rev-vdW-DF2 gives SiMe3(NMe2) adsorbed on bare CoSi2(111), ending in a Si-Co-Si trilayer (coverage 0.91 per nm², intact) a shortest adsorbate–surface N–Si distance of 2.14 Å. transition-state theory on rev-vdW-DF2//r²SCAN+rVV10 predicts that the reaction O-H* + HfI4 → O-HfI3* + HI (first ligand exchange) on α-cristobalite SiO2(101) with 4.9 single silanols per nm² (1.63 nm² cell) (remark: r2SCAN+rVV10 missed its lab check on barriers; a lower path may exist; the products lie above the transition state) has a lg(k/s⁻¹), adsorbed state → TS, at 400 °C of 9.5. GGA-PBEsol predicts that a periodic (001) heterostructure of alternating SrTiO3 and LaAlO3 perovskite layers (1 and 1 cation planes in turn, stress-free, space group P4bm, pseudocubic axes a ≤ b) (remark: not checked against measurements) has an a of 3.817 Å, a cell parameter along the b axis of 3.817 Å, a c of 3.864 Å, a unit-cell volume per formula unit (V/Z) of 56.30 Å^3 and a mean octahedron–anion–octahedron bond angle of 170.1 deg. rev-vdW-DF2//r²SCAN+rVV10 gives the removal of one surface atom as RuCl(g) on Ru(0001), with a quarter layer of O in hcp hollows (2×2), after adsorbing 7.9 Cl per nm² (1.01 nm² cell) (remark: not checked against measurements; an upper bound) a removal energy at the easiest site found, with any ligands taken from the surface of 6.86 eV. r²SCAN gives a Ga atom (bonded to 4 O at 1.84 to 1.87 Å) in amorphous In-Ga-Zn oxide (In:Ga:Zn = 1:3:6) (defect-free, quenched sample 1) (remark: such values missed their lab check; a learned potential made the glass) a ⁷¹Ga quadrupolar coupling constant C_Q of 12.4 MHz and an electric field gradient asymmetry parameter of 0.47. r²SCAN+rVV10//rev-vdW-DF2 predicts that dissociation of adsorbed CH2CHCHCH2 into CH2CHCHCH* and H* on Si-terminated t-MoSi2(112) (tetragonal) (remark: the same calculation in rev-vdW-DF2 missed its lab check) has a reaction barrier measured from the adsorbed reactant of 1.59 eV and a transition-state energy referenced to the vapor-phase reactant of -0.89 eV. r²SCAN+rVV10 gives a Cl atom (in CH3AlCl; bonded to Al, and to Mo of the surface) of reacted AlMe2Cl (split into CH3AlCl (on Mo and O) and CH3 (on Mo)) on Mo(110)-(2×1) with 0.5 ML of O in threefold hollow sites (coverage 0.89 per nm²) (remark: other products may be lower) a bonded Cl–Al distance of 2.21 Å, an adsorbate–surface Cl–Mo bond length of 2.78 Å and a height along the surface normal, measured from the adsorbate-free slab's topmost heavy atom of 1.5 Å. scalar-relativistic r²SCAN predicts that an isolated Ta⁰–Tl⁰ atom pair (lowest electronic state found, spin-unrestricted) has a number of spin-up minus spin-down electrons with the atoms 0.45 Å apart of 0.00, a number of spin-up minus spin-down electrons with the atoms 0.5 Å apart of 2, a number of spin-up minus spin-down electrons with the atoms 0.6 Å apart of 2, a number of spin-up minus spin-down electrons with the atoms 0.7 Å apart of 2, a number of spin-up minus spin-down electrons with the atoms 0.8 Å apart of 2 and a number of spin-up minus spin-down electrons with the atoms 1.1 Å apart of 4. HSE gives a substitutional B impurity at the O site (BO) in monoclinic HZO (HfZrO4) (P21, No. 4) (an ordered alloy, on the 2a site with 2 Zr + 1 Hf + 1 O neighbours at a mean 2.21 Å) (remark: the host's gap may be too narrow) a transition level ε(3+/+) measured from the VBM of 3.83 eV, a transition level ε(3+/+) measured down from the CBM of 1.91 eV, a transition level ε(+/-) measured from the VBM of 4.10 eV, a transition level ε(+/-) measured down from the CBM of 1.64 eV, a transition level ε(-/3-) measured from the VBM of 4.65 eV and a transition level ε(-/3-) measured down from the CBM of 1.09 eV. scalar-relativistic LDA gives an isolated Mo⁰–Cs⁰ atom pair (lowest electronic state found, relative to the separate atoms) (remark: not checked against measurements) an interatomic potential energy U(r) at r = 0.8 Å of 645.4 eV, an interatomic potential energy U(r) at r = 0.9 Å of 411.6 eV, an interatomic potential energy U(r) at r = 1 Å of 270.5 eV, an interatomic potential energy U(r) at r = 1.1 Å of 179.6 eV, an interatomic potential energy U(r) at r = 1.2 Å of 119.9 eV and an interatomic potential energy U(r) at r = 1.3 Å of 80.74 eV. a collision-limit estimate on ωB97M-V//PBE0-D3(BJ) gives the gas-phase reaction Pd(PMe3)2 → Pd(PMe3) + PMe3 (remark: not checked against measurements) a log10 of the upper limit to the high-pressure-limit rate constant (s⁻¹) at 200 °C of 1.6, a log10 of the upper limit to the high-pressure-limit rate constant (s⁻¹) at 300 °C of 4.5 and a log10 of the upper limit to the high-pressure-limit rate constant (s⁻¹) at 400 °C of 6.5. r²SCAN+rVV10 predicts that the reaction Mo(NtBu)2(NMe2)2 → Mo(NtBu)2(NMe2)* + NMe2* (Mo(NtBu)2(NMe2)2 = bis(tert-butylimido)bis(dimethylamido)molybdenum) at a full inhibitor layer of 3-hexyne (bound by hexyne → C6H9* + ½ H2; 2.8 per nm²) on bare TiN(100) surface (1.78 nm² cell) (remark: not checked against measurements; a product has no bond to the surface, and might desorb; other bonds change too; the inhibitors move aside, over an unknown barrier) has an adsorbed-product state energy with respect to the isolated reactants of 0.34 eV. r²SCAN+SOC + Boltzmann transport with a constant mean free path gives CaBe2Ge2-type SrPt2As2 (r2SCAN structure) (remark: not checked against measurements) an orbital MR (B ⊥ I, Bλ = 100 T nm, three-axis average) of 1.7 %, an orbital MR (B ⊥ I, Bλ = 1000 T nm, three-axis average) of 50 %, a three-axis-averaged longitudinal orbital magnetoresistance at Bλ = 100 T·nm of 0.75 % and a three-axis-averaged longitudinal orbital magnetoresistance at Bλ = 1000 T·nm of 12 %. r²SCAN predicts that the Σ25 (430)[001] symmetric tilt grain boundary in CsCl-type RuAl (remark: may depend on the cell's size) has a minimum Al-Al distance of 2.65 Å, a minimum Al-Ru internuclear distance of 2.40 Å and a minimum Ru-Ru distance of 2.36 Å. ωB97M-V//r²SCAN+rVV10 predicts that 3-hexyne adsorbed on hydroxylated anatase TiO2(001), with 4.7 terminal OH per nm² (coverage 0.78 per nm², intact) (remark: not checked against measurements; the real surface's reconstruction is left out) has a ΔE_ads (negative means binding) of -0.72 eV. DD-PBE0 on r²SCAN+rVV10 geometries gives BiScO3 (R3c) a calculated E_g of 4.34 eV.